{"formula": "pristine m-HfO2(001)", "case": "ordered monolayer of the alcohol C12H26O (R-OH → RO* + H*, R = dodecyl, H* on a surface anion)", "xc": "BEEF-vdW on rev-vdW-DF2 geometries", "remark": "this kind of calculation missed its lab check; at one density or more, includes a rearrangement of the surface", "most favorable packing density by energy per molecule (2.53 or 3.79) [molecules/nm²]": 2.53}
{"formula": "Cu(111) (clean surface)", "case": "ordered monolayer of the thiol C12H23F3S (R-SH → RS* + ½ H2, R = 12,12,12-trifluorododecyl)", "xc": "BEEF-vdW on rev-vdW-DF2 geometries", "remark": "this kind of calculation missed its lab check; without the metal adatoms that real thiolates bind", "energetically most favorable coverage on a per-molecule basis (out of 3.04, 3.64 and 4.55) [molecules/nm²]": 4.55}
{"formula": "clean anatase TiO2(101) surface", "case": "ordered monolayer of the thiol C11H24OS (R-SH → RS* + H*, R = 11-hydroxyundecyl, H* on a surface anion)", "xc": "r2SCAN+rVV10 on rev-vdW-DF2 geometries", "remark": "this kind of calculation missed its lab check; at one density or more, protons moved, so the layer isn't quite the equation's product", "energetically most favorable coverage on a per-molecule basis (out of 2.58, 3.45 and 5.17) [molecules/nm²]": 5.17}
{"formula": "Mo(110) (clean surface)", "case": "ordered monolayer of the alkyne C8H6 (R-C≡CH → RCC* + ½ H2, R = phenyl)", "xc": "rev-vdW-DF2", "remark": "this kind of calculation missed its lab check", "energetically most favorable coverage on a per-molecule basis (out of 3.58, 4.09 and 4.77) [molecules/nm²]": 3.58}
{"formula": "bare Ru(0001)", "case": "ordered monolayer of the alkyne C8H6 (R-C≡CH → RCC* + ½ H2, R = phenyl)", "xc": "BEEF-vdW on rev-vdW-DF2 geometries", "remark": "this kind of calculation missed its lab check", "energetically most favorable coverage on a per-molecule basis (out of 3.17, 3.97 and 4.54) [molecules/nm²]": 3.97}
{"formula": "bare α-Al2O3(0001)", "case": "ordered monolayer of the thiol C6HF5S (R-SH → RS* + H*, R = pentafluorophenyl, H* on a surface anion)", "xc": "rev-vdW-DF2", "remark": "this kind of calculation missed its lab check; at one density or more, a surface atom has sunk, which raises the work function, and another form may be as low", "energetically most favorable coverage on a per-molecule basis (out of 2.04, 2.56 and 3.41) [molecules/nm²]": 2.04}
{"formula": "pristine m-ZrO2(-111)", "case": "ordered monolayer of the carboxylic acid C5H10O2 (R-COOH → RCOO* + H*, R = butyl, H* on a surface anion)", "xc": "rev-vdW-DF2", "remark": "this kind of calculation missed its lab check", "most favorable packing density by energy per molecule (2.25 or 4.51) [molecules/nm²]": 2.25}
{"formula": "W(110) (clean surface)", "case": "ordered monolayer of the alkyne C20H38 (R-C≡CH → RCC* + ½ H2, R = octadecyl)", "xc": "rev-vdW-DF2", "remark": "this kind of calculation missed its lab check", "energetically most favorable coverage on a per-molecule basis (out of 3.54, 4.04 and 4.72) [molecules/nm²]": 3.54}
{"formula": "bare (10-10)-oriented AlN surface", "case": "ordered monolayer of the thiol C18H38S (R-SH → RS* + H*, R = octadecyl, H* on a surface anion)", "xc": "rev-vdW-DF2", "remark": "this kind of calculation missed its lab check", "energetically most favorable coverage on a per-molecule basis (out of 2.59, 3.24 and 4.32) [molecules/nm²]": 2.59}
{"formula": "OH-terminated α-quartz SiO2(0001) with 9.7 geminal OH groups per nm²", "case": "ordered monolayer of the silanetriol C12H25F3O3Si (O-H* + R-Si(OH)3 → O-Si(OH)2R* + H2O, R = 12,12,12-trifluorododecyl)", "xc": "r2SCAN+rVV10 on rev-vdW-DF2 geometries", "remark": "this kind of calculation missed its lab check; the silanes aren't cross-linked; at one density or more, includes a rearrangement of the surface", "most favorable packing density by energy per molecule (3.25 or 4.87) [molecules/nm²]": 4.87}
{"formula": "pristine m-WO3(001)", "case": "ordered monolayer of the sulfonic acid C8H18O3S (R-SO3H → RSO3* + H*, R = octyl, H* on a surface anion)", "xc": "BEEF-vdW on rev-vdW-DF2 geometries", "remark": "this kind of calculation missed its lab check; at one density or more, protons moved, so the layer isn't quite the equation's product", "most favorable packing density by energy per molecule (1.84 or 3.69) [molecules/nm²]": 1.84}
{"formula": "bare rutile SnO2(110)", "case": "ordered monolayer of the phosphonic acid C18H39O3P (R-PO(OH)2 → RPO3H* + H*, R = octadecyl, H* on a surface anion)", "xc": "rev-vdW-DF2", "remark": "this kind of calculation missed its lab check; sensitive to the slab's thickness; at one density or more, not every molecule is bonded to the surface; at one density or more, protons moved, so the layer isn't quite the equation's product; at one density or more, a proton has passed between the heads, so the equation gives their average form", "energetically most favorable coverage on a per-molecule basis (out of 2.33, 3.11 and 4.66) [molecules/nm²]": 2.33}
{"formula": "Au(111) (clean surface)", "case": "ordered monolayer of the thiol C8H18S (R-SH → RS* + ½ H2, R = octyl)", "xc": "BEEF-vdW on rev-vdW-DF2 geometries", "remark": "this kind of calculation missed its lab check; without the metal adatoms that real thiolates bind; without the herringbone reconstruction", "energetically most favorable coverage on a per-molecule basis (out of 3.92, 4.58 and 5.49) [molecules/nm²]": 4.58}
{"formula": "Co(0001) (clean surface)", "case": "ordered monolayer of the alkyne C6H10 (R-C≡CH → RCC* + ½ H2, R = butyl)", "xc": "BEEF-vdW on rev-vdW-DF2 geometries", "remark": "this kind of calculation missed its lab check", "energetically most favorable coverage on a per-molecule basis (out of 3.81, 4.76 and 5.44) [molecules/nm²]": 4.76}